Computed values

When a Ni₃Sb/4H-SiC(0001̄) Schottky junction is calculated with DFT (r2SCAN), the interface energy per unit area is 1.02 J/m2. We ran r²SCAN with HSE06 band edges on crystalline Hf₃Zr in contact with amorphous HfSiO₄, interfacial oxygen 4.5 nm⁻² (remark: a learned potential made the glass; doubtful) and found that its Schottky barrier to the valence band is 4.814 eV. When Pd(001) on top of Y₂Si₂O₇(110) (thortveitite type) is calculated with r²SCAN+rVV10 (remark: this method failed a lab check: a work of adhesion's change between two substrates), the interface separation energy is 1.16 J/m2, the work of adhesion (limited to the metal's work of cohesion) is 1.16 J/m2 and the contact angle is 116 °. When the InₓGa₁₋ₓSb (x = 0.875)/InₓAl₁₋ₓSb (x = 0.625) heterojunction grown on InAs₀.₃₁₂₅Sb₀.₆₈₇₅(110) is calculated with HSE06+SOC, the conduction band offset Ec(second layer) − Ec(first layer) is 0.414 eV, the valence band offset Ev(first layer) − Ev(second layer) is 0.256 eV and the theoretical band gap Eg of the second layer is 0.755 eV. When the cubic CuI(100)/cubic CdS(100) interface, lattice match 2 is calculated with r²SCAN+rVV10, the work of separation per unit interface area is 1.46 J/m2, the closest atomic contact across the interface is 2.21 Å and the dipole at the interface is -0.15 eV. We ran r²SCAN+rVV10 with HSE06 band edges on β-Zr₂N₂S(0001) on tetragonal SrHBr(001) and found that its valence band offset Ev(film) − Ev(substrate) is 1.44 eV and its conduction band offset Ec(film) − Ec(substrate) is -1.91 eV. We ran dielectric-dependent PBE0 on amorphous Sm0.9Ga0.1O1.5 on GaN (remark: a learned potential made the glass; 4f levels left out) and found that its theoretical insulator bandgap Eg is 5.302 eV. When the orthorhombic Sr₂SnS₄(100)/cubic ZnS(110) interface is calculated with r²SCAN+rVV10, the work of separation per unit area is 0.51 J/m2, the minimum distance across the interface d_min is 2.35 Å and the interfacial dipole energy is -1.43 eV. When the cubic C(100)/rhombohedral LaAlO₃(011̄2) interface is calculated with r²SCAN+rVV10, the minimum distance across the interface d_min is 1.24 Å. When a Nb₂AlC/InP(001) Schottky junction is calculated with r²SCAN with HSE06 band edges (remark: this method failed its lab check), the Schottky barrier to the conduction band is 0.16 eV and the Schottky barrier to the valence band is 1.17 eV. When crystalline Zn in contact with amorphous HfO₂ is calculated with DFT (r2SCAN) (remark: a learned potential made the glass; this method failed its lab check), the eWF is 3.935 eV. When amorphous Si0.9Ca0.1O1.9 on Si is calculated with DFT (r2SCAN) (remark: a learned potential made the glass; this method failed its lab check), the gate dielectric density is 2.307 g/cc and the high-frequency dielectric constant of the insulator is 2.212. We ran DFT (r2SCAN) on Zr₃Os in contact with amorphous HfSiO₄ (remark: a learned potential made the glass) and found that its vacuum work function of the electrode cleaved from the insulator is 3.226 eV and its work of separation with slabs frozen at the interface geometry is 2.481 J/m2. We ran r²SCAN+rVV10 on the tetragonal CoPt(001)/tetragonal AlInP₂(001) [zincblende (100)] interface and found that its minimum distance across the interface d_min is 2.21 Å and its interfacial dipole energy is 0.46 eV. When the CaZrₓHf₁₋ₓO₃ (x = 0.5)/LaScₓIn₁₋ₓO₃ (x = 0.5) heterojunction grown on LaSc₀.₅In₀.₅O₃(001) is calculated with a dielectric-dependent hybrid+SOC, the valence band offset Ev(first layer) − Ev(second layer) is -0.523 eV, the theoretical band gap Eg of the first layer is 6.240 eV and the theoretical band gap Eg of the second layer is 6.361 eV. We ran r²SCAN+rVV10 on Rh(001) on top of ZrO₂(111) (baddeleyite structure) (remark: this method failed a lab check: a work of adhesion's change between two substrates) and found that its interface separation energy is 1.68 J/m2, its work of adhesion (limited to the metal's work of cohesion) is 1.68 J/m2 and its contact angle is 117 °. When a ZrAs/GaN(0001) Schottky junction is calculated with r²SCAN with HSE06 band edges (remark: this method failed its lab check), the Schottky barrier to the conduction band is 1.51 eV and the Schottky barrier to the valence band is 1.64 eV. When the CsCl-type NdCd(110)/cubic LaZn(110) interface is calculated with r²SCAN+rVV10, the work of separation per unit area is 2.05 J/m2, the minimum distance across the interface d_min is 3.19 Å and the V_CPD is 0.49 eV. We ran r²SCAN+rVV10 with HSE06 band edges on Zn(0001) on top of WO₃(001) (monoclinic tungsten trioxide type) and found that its Schottky barrier to the conduction band is 0.37 eV. We ran DFT (r2SCAN) on a Lu₃Si₅/Si(001) Schottky junction, with In segregated at the interface and found that its interface energy per unit area is 0.88 J/m2. We ran r²SCAN+rVV10 on Pd(001) on YOF(0001) (rhombohedral oxyfluoride structure) (remark: this method failed a lab check: a work of adhesion's change between two substrates) and found that its interface separation energy is 0.61 J/m2, its work of adhesion (limited to the metal's work of cohesion) is 0.61 J/m2 and its contact angle is 135 °. When rhombohedral Ba₃As₂O₈(011̄2) on tetragonal CuGaSe₂(110) is calculated with r²SCAN+rVV10 with HSE06 band edges, the valence band offset Ev(film) − Ev(substrate) is -3.20 eV and the conduction band offset Ec(film) − Ec(substrate) is 1.71 eV. We ran DFT (r2SCAN) on an IrSi/Ge(111) Schottky junction and found that its interface energy per unit area is 1.12 J/m2. We ran r²SCAN+rVV10 with HSE06 band edges on tetragonal AgInS₂(101) on cubic LaP(100) and found that its valence band offset Ev(film) − Ev(substrate) is -1.10 eV and its conduction band offset Ec(film) − Ec(substrate) is 0.28 eV. We ran r²SCAN with HSE06 band edges on a Mg₂La/AlN(101̄0) Schottky junction (remark: this method failed its lab check) and found that its Schottky barrier to the conduction band is 2.17 eV and its Schottky barrier to the valence band is 3.43 eV. We ran r²SCAN+rVV10 on the tetragonal LaCuOS(001)/orthorhombic Au₂O₃(110) interface and found that its minimum distance across the interface d_min is 1.83 Å and its interfacial dipole energy is -1.62 eV. We ran DFT (r2SCAN) on crystalline Rh in contact with amorphous HfO₂, interfacial oxygen 2 nm⁻² (remark: a learned potential made the glass; this method failed its lab check) and found that its eWF is 5.124 eV. We ran r²SCAN+rVV10 on the Re(0001)–single-layer HfS₂ interface and found that its unrelaxed interfacial cleavage energy is 1.354 J/m2, its interface distance d is 2.245 Å, its WF of the contact is 5.050 eV and its change in vacuum level upon adsorption of the 2D material is 0.016 eV. We ran DFT (r2SCAN) on a VPt₃/c-BN(110) Schottky junction and found that its interface energy per unit area is 3.72 J/m2. When tetragonal AuI(001) on cubic KMgF₃(100) is calculated with r²SCAN+rVV10 with HSE06 band edges, the valence band offset Ev(film) − Ev(substrate) is 4.29 eV and the conduction band offset Ec(film) − Ec(substrate) is -3.40 eV. When an Au₃Zn/GaP(001) Schottky junction is calculated with DFT (r2SCAN), the interface energy per unit area is 0.62 J/m2. When largely disordered TlW in contact with amorphous ZrO₂, interfacial oxygen 7 nm⁻² is calculated with DFT (r2SCAN) (remark: a learned potential made the glass), the vacuum work function of the electrode cleaved from the insulator is 4.187 eV.